Simulation summary

Cu2AuZn5 (space group Fmmm), 197Au Mössbauer spectrum by DFT-r2SCAN -> quadrupole splitting (QS) at the Au site -0.28 mm/s, Vzz at the Au nucleus -2.55 ×10²¹ V/m², η of the EFG at Au 0.55
Ca6AuBi5 (space group Cmmm), 197Au Mössbauer spectrum by r²SCAN+rVV10 -> quadrupole splitting (QS) at the Au site 0.46 mm/s, Vzz at the Au nucleus 3.92 ×10²¹ V/m², η of the EFG at Au 0.84
NbIr3 (space group P63/mmc), 193Ir Mössbauer spectrum by DFT-r2SCAN -> quadrupole splitting (QS) at the Ir site -1.68 mm/s, Vzz at the Ir nucleus -10.4 ×10²¹ V/m², η of the EFG at Ir 0.55
Mn4Pd3Au8 (space group P4/mmm), 197Au Mössbauer spectrum by DFT-r2SCAN -> quadrupole splitting (QS) at the Au site 1.26 mm/s, Vzz at the Au nucleus 11.9 ×10²¹ V/m², η of the EFG at Au 0.11
Pd2PtAgAu4 (space group P4/mmm), 197Au Mössbauer spectrum by DFT-r2SCAN -> quadrupole splitting (QS) at the Au site 0.49 mm/s, Vzz at the Au nucleus 4.11 ×10²¹ V/m², η of the EFG at Au 0.84
Y4Rh3Ir (space group P4/mmm), 193Ir Mössbauer spectrum by DFT-r2SCAN -> quadrupole splitting (QS) at the Ir site 0.10 mm/s
Hf4AuSiC2 (space group P-6m2), 197Au Mössbauer spectrum by DFT-r2SCAN -> quadrupole splitting (QS) at the Au site -4.69 mm/s, Vzz at the Au nucleus -44.2 ×10²¹ V/m², η of the EFG at Au 0.00
Y3Ir2 (space group P-3m1), 193Ir Mössbauer spectrum by DFT-r2SCAN -> quadrupole splitting (QS) at the Ir site -1.29 mm/s, Vzz at the Ir nucleus -8.37 ×10²¹ V/m², η of the EFG at Ir 0.00
AuSbS (space group P213), 197Au Mössbauer spectrum by DFT-r2SCAN -> quadrupole splitting (QS) at the Au site -0.17 mm/s, Vzz at the Au nucleus -1.62 ×10²¹ V/m², η of the EFG at Au 0.00
YMg11Au (space group C2/m), 197Au Mössbauer spectrum by DFT-r2SCAN -> quadrupole splitting (QS) at the Au site -0.54 mm/s, Vzz at the Au nucleus -4.87 ×10²¹ V/m², η of the EFG at Au 0.53
Cs2AuF4 (space group P4/mmm), 197Au Mössbauer spectrum by DFT-r2SCAN -> quadrupole splitting (QS) at the Au site 2.46 mm/s, Vzz at the Au nucleus 23.2 ×10²¹ V/m², η of the EFG at Au 0.00
Ca3Pd7Au2 (space group R-3m), 197Au Mössbauer spectrum by DFT-r2SCAN -> quadrupole splitting (QS) at the Au site -2.45 mm/s, Vzz at the Au nucleus -23.1 ×10²¹ V/m², η of the EFG at Au 0.00
Y2AuAl6Ge4 (space group R-3m), 197Au Mössbauer spectrum by DFT-r2SCAN -> quadrupole splitting (QS) at the Au site 0.89 mm/s, Vzz at the Au nucleus 8.36 ×10²¹ V/m², η of the EFG at Au 0.00
Li2HfZrIr2Ge2 (space group P-4m2), 193Ir Mössbauer spectrum by DFT-r2SCAN -> quadrupole splitting (QS) at the Ir site -0.03 mm/s, Vzz at the Ir nucleus -0.163 ×10²¹ V/m², η of the EFG at Ir 0.68
MnRh5Ir2 (space group I4/mmm), 193Ir Mössbauer spectrum by DFT-r2SCAN -> quadrupole splitting (QS) at the Ir site 0.07 mm/s
La3AuGeS7 (space group P63), 197Au Mössbauer spectrum by DFT-r2SCAN -> quadrupole splitting (QS) at the Au site 3.86 mm/s, Vzz at the Au nucleus 36.4 ×10²¹ V/m², η of the EFG at Au 0.00